* the aqueous half-reaction [Cu(C3H4N2)(H2O)4]²⁺ + e⁻ ⇌ [Cu(C3H4N2)(H2O)2]⁺ + 2 H2O, ligand, in any protonation state: imidazole: ωB97M-V/SMD//B3LYP-D4 with 12 explicit outer waters (remark: the method's mean absolute error on like measurements is 0.19 V; a structure keeps a stray imaginary mode) standard electrode potential relative to the standard hydrogen electrode (SHE) 0.21 V
* aqueous half-reaction [RuF2(OH)2(H2O)2] + e⁻ ⇌ [RuF2(OH)2(H2O)2]⁻: r2SCAN-D4/SMD//B3LYP-D4 with no outer waters and a literature proton hydration energy (remark: the same calculation in ωB97M-V/SMD missed its lab check; the method's mean absolute error on like measurements is 0.26 V) standard electrode potential relative to the standard hydrogen electrode (SHE) -0.54 V
* reduction [SbF2(OH)4]⁻ + 2 H⁺ + 2 e⁻ → [SbF2(OH)2]⁻ + 2 H2O in aqueous solution: r2SCAN-D4/SMD//B3LYP-D4 with no outer waters (remark: the same calculation in ωB97M-V/SMD missed its lab check; the method's mean absolute error on like measurements is 0.26 V) standard electrode potential relative to the standard hydrogen electrode (SHE) 0.41 V
* half-reaction [VOCl(OH)(H2O)3]⁺(aq) + H⁺(aq) + e⁻ → [VOCl(H2O)4]⁺(aq): r2SCAN-D4/SMD//B3LYP-D4 with no outer waters (remark: the same calculation in ωB97M-V/SMD missed its lab check; the method's mean absolute error on like measurements is 0.26 V) standard electrode potential relative to the standard hydrogen electrode (SHE) 0.85 V
* aqueous half-reaction [Ru(NH3)(H2O)5]³⁺ + e⁻ ⇌ [Ru(NH3)(H2O)5]²⁺: PBE0-D3(BJ)/SMD//B3LYP-D4 with 12 explicit outer waters (remark: the method's mean absolute error on like measurements is 0.19 V) standard electrode potential relative to the standard hydrogen electrode (SHE) 0.09 V
* the aqueous half-reaction [SbOF2(OH)3]²⁻ + 2 H⁺ + 2 e⁻ ⇌ [SbF2(OH)3]²⁻ + H2O: DLPNO-CCSD(T)/CBS//B3LYP-D4 plus ωB97M-V/SMD solvation with no outer waters (remark: the same calculation in ωB97M-V/SMD missed its lab check; the method's mean absolute error on like measurements is 0.29 V) standard electrode potential relative to the standard hydrogen electrode (SHE) 0.32 V
* aqueous half-reaction [Cu(S2O3)(H2O)3] + e⁻ ⇌ [Cu(S2O3)(H2O)3]⁻, ligand, in any protonation state: thiosulfate: ωB97M-V/SMD//B3LYP-D4 with 12 explicit outer waters (remark: the method's mean absolute error on like measurements is 0.19 V) standard electrode potential relative to the standard hydrogen electrode (SHE) 0.36 V
* the aqueous half-reaction [Cu(C3H6NO3)(H2O)4]⁺ + e⁻ ⇌ [Cu(C3H6NO3)(H2O)2] + 2 H2O, ligand, in any protonation state: L-serinate: r2SCAN-D4/SMD//B3LYP-D4 with 12 explicit outer waters (remark: the method's mean absolute error on like measurements is 0.30 V) standard electrode potential relative to the standard hydrogen electrode (SHE) -0.19 V
* reduction [TeO(OH)5]⁻ + 2 H⁺ + 2 e⁻ → [TeO2(OH)(H2O)]⁻ + 2 H2O in aqueous solution: PBE0-D3(BJ)/SMD//B3LYP-D4 with 12 explicit outer waters (remark: the method's mean absolute error on like measurements is 0.19 V) standard electrode potential relative to the standard hydrogen electrode (SHE) 1.01 V
* aqueous half-reaction [MoOF5]⁻ + e⁻ ⇌ [MoOF5]²⁻: r2SCAN-D4/SMD//B3LYP-D4 with 12 explicit outer waters (remark: the method's mean absolute error on like measurements is 0.30 V) standard electrode potential relative to the standard hydrogen electrode (SHE) 0.58 V
* aqueous-phase redox equilibrium [NiCl2(H2O)4]⁺ + e⁻ ⇌ [NiCl2(H2O)4]⁰: r2SCAN-D4/SMD//B3LYP-D4 with 12 explicit outer waters (remark: the method's mean absolute error on like measurements is 0.30 V) standard electrode potential relative to the standard hydrogen electrode (SHE) 1.72 V
* aqueous half-reaction [Cu(C6H4NO2)(H2O)4]⁺ + e⁻ ⇌ [Cu(C6H4NO2)(H2O)] + 3 H2O, ligand, in any protonation state: picolinate: LC-ωPBE-D3(BJ)/SMD//B3LYP-D4 with no outer waters and a literature proton hydration energy (remark: the same calculation in ωB97M-V/SMD missed its lab check; the method's mean absolute error on like measurements is 0.44 V; a structure keeps a stray imaginary mode) standard electrode potential relative to the standard hydrogen electrode (SHE) 0.48 V
* aqueous half-reaction [MoOCl(OH)3(H2O)]⁻ + e⁻ ⇌ [MoCl(OH)5]²⁻: r2SCAN-D4/SMD//B3LYP-D4 with 12 explicit outer waters (remark: the method's mean absolute error on like measurements is 0.30 V) standard electrode potential relative to the standard hydrogen electrode (SHE) -0.85 V
* aqueous half-reaction [Sb(OH)5(H2O)] + 2 H⁺ + 2 e⁻ ⇌ [Sb(OH)3] + 3 H2O: ωB97M-V/SMD//B3LYP-D4 with 12 explicit outer waters (remark: the method's mean absolute error on like measurements is 0.19 V) standard electrode potential relative to the standard hydrogen electrode (SHE) 0.55 V